Computed values

Compound; Symmetry; Case; Method; Remark; Result
9R-barium manganite; R-3m, No. 166; -; r²SCAN+U; -; "modulus of elasticity in shear 68 GPa; E 170 GPa"
Ti3Ge2; P4/mbm, No. 127; (110) face, slab: large; BEEF-vdW, on RPBE's structures; -; BEEF-vdW hydrogen adsorption energy E_ads -1.11 eV
CdInSbTe; R3m; -; G0W0 from r²SCAN; -; calculated G0W0 band gap 0.79 eV
YAgTe2; P-42_1m, No. 113; -; HSE06 hybrid DFT; -; calculated bandgap energy 1.45 eV
Ti4PbC3; P6_3/mmc, No. 194; -; r2SCAN meta-GGA; -; bulk modulus 175 GPa
Li18PdTa17O36; P3m1, No. 156; -; r2SCAN meta-GGA; -; "calculated density 9.37 g/cm³; E_hull (compound itself excluded from the hull) 68 meV per atom; atomization energy per atom 6.27 eV/atom"
Zr2NiAl3; R-3m, No. 166; (01-12) face; r²SCAN+rVV10; -; surface formation energy 2.23 J m⁻²
SmTaO4; C2/c; (010) surface; r2SCAN meta-GGA; 4f levels left out; "electron affinity E_ea calculated with a semilocal XC functional 2.99 eV; ionization potential (semilocal DFT) 7.59 eV"
PrCrThN3; Imm2, No. 44; -; r²SCAN+rVV10; -; volume 14.5 Å3/atom
InWO4; P2/c, No. 13; -; r2SCAN meta-GGA; -; "modulus of elasticity in shear 62 GPa; E 162 GPa"
sodium silicide; C2/c, No. 15; -; G0W0 from r²SCAN; -; offset of the lowest direct bandgap above the fundamental bandgap in one-shot GW before excitonic corrections 0.08 eV
HgCN5H2; P2_1/c, No. 14; -; r²SCAN+rVV10; -; net spin moment 0.00 μ_B/atom
Ta5Re3; P4/mmm; -; r²SCAN+rVV10; -; "calculated density 18.43 g/cm³; E_hull (compound itself excluded from the hull) 0 meV per atom; atomization energy per atom 8.65 eV/atom; D(E_F) 0.27 per eV per atom"
ScZr2In; I4/mmm, No. 139; -; r²SCAN+rVV10; -; "maximum magnetic moment on an individual atom 0.26 μB; saturation magnetization 0.00 T; magnitude of the spin polarisation P at the Fermi energy 0.00 %; magnetic energy difference ΔE = E_other − E_FM (lowest-energy other order) -14 meV per magnetic atom"
CaTi3Bi4; Fmmm; -; r2SCAN meta-GGA; -; heat of formation -0.47 eV/atom
TiNb2AlB8; P6/mmm, No. 191; -; r2SCAN meta-GGA; -; "calculated density 5.41 g/cm³; E_hull (compound itself excluded from the hull) 22 meV per atom; atomization energy per atom 6.54 eV/atom; D(E_F) 0.21 per eV per atom"